{"compound": "InMoN2", "space_group": "C2/m", "method": "PET-OMat, harmonic, on a structure that the potential relaxed and DFT didn't", "lowest optical phonon at Γ (negative if imaginary) by a learned potential [cm⁻¹]": 54, "highest phonon at Γ without the LO shift by a learned potential [cm⁻¹]": 699, "lowest phonon among the waves that double the cell (negative if imaginary) by a learned potential [cm⁻¹]": 21, "most imaginary phonon (negative, or 0 if there is none) by a learned potential [cm⁻¹]": 0, "top of the phonon spectrum by a learned potential [cm⁻¹]": 742, "mean phonon frequency by a learned potential [cm⁻¹]": 309}
{"compound": "InFr5Te4", "space_group": "#23", "method": "HSE06", "calculated band gap [eV]": 2.14}
{"compound": "BiYSr2Se5", "space_group": "#12", "method": "PET-MAD, harmonic, on a structure that the potential relaxed and DFT didn't", "lowest optical phonon at Γ (negative if imaginary) by a learned potential [cm⁻¹]": 43, "highest phonon at Γ without the LO shift by a learned potential [cm⁻¹]": 187, "lowest phonon among the waves that double the cell (negative if imaginary) by a learned potential [cm⁻¹]": 25, "most imaginary phonon (negative, or 0 if there is none) by a learned potential [cm⁻¹]": 0, "top of the phonon spectrum by a learned potential [cm⁻¹]": 212, "mean phonon frequency by a learned potential [cm⁻¹]": 116}
{"compound": "Mo2YN3", "space_group": "#123", "method": "r2SCAN", "volume [Å³/atom]": 12.2}
{"compound": "Au2CdSiTe4", "space_group": "#121", "method": "r2SCAN+rVV10", "density [g/cm³]": 7.14, "energy above competing phases [meV/atom]": 87, "cohesive energy [eV/atom]": 3.08, "states at Fermi level [per eV per atom]": 0.00}
{"compound": "ZnGaCN3", "space_group": "#31", "method": "r2SCAN+rVV10", "formation energy [eV/atom]": -0.30}
{"compound": "In2MgSr2N4", "space_group": "#123", "method": "r2SCAN", "largest atomic moment [μB]": 0.20, "magnetisation [T]": 0.00, "size of the spin polarisation at Fermi level [%]": 0.00, "lead of parallel spins over the best other order [meV per magnetic atom]": -27}
{"compound": "Pd2Fe3NaO9", "space_group": "#167", "method": "r2SCAN+U", "gain of the lowest order found, collinear or not, over the try's own [meV per magnetic atom]": 16.3, "gain of a non-collinear order with the crystal held [meV per magnetic atom]": 20.6, "angle between the nearest spins that lie on no one line [°]": 120, "gain of a non-collinear order over the lowest collinear one [meV per magnetic atom]": 16.3, "gain of a non-coplanar order over the lowest flat or collinear one [meV per magnetic atom]": 0.0, "lead of the lowest order, collinear or not, over parallel spins [meV per magnetic atom]": 253}
{"compound": "Al2Ru3MnZr6O2", "space_group": "#166", "method": "r2SCAN", "net magnetic moment [μB/atom]": 0.00}
{"compound": "W2TaGe", "space_group": "#12", "method": "r2SCAN", "calculated band gap [eV]": 0.00}
{"compound": "Pb2Ra5Te4", "space_group": "#166", "method": "HSE06 with spin-orbit coupling", "excess of the least direct gap over the band gap by HSE06 with spin-orbit coupling [eV]": 0.09, "narrowing of HSE06's band gap by spin-orbit coupling [eV]": -0.26, "band gap by HSE06 without spin-orbit coupling [eV]": 0.00}
{"compound": "Ti2MnO6", "space_group": "#136", "method": "harmonic phonons (r2SCAN, with PBEsol+U's Born charges)", "lowest optical phonon at Γ (negative if imaginary) by r2SCAN [cm⁻¹]": 46, "highest phonon at Γ without the LO shift by r2SCAN [cm⁻¹]": 806, "lowest phonon among the waves that double the cell (negative if imaginary) by r2SCAN [cm⁻¹]": 36, "most imaginary phonon (negative, or 0 if there is none) by r2SCAN [cm⁻¹]": 0, "top of the phonon spectrum by r2SCAN [cm⁻¹]": 806, "mean phonon frequency by r2SCAN [cm⁻¹]": 396}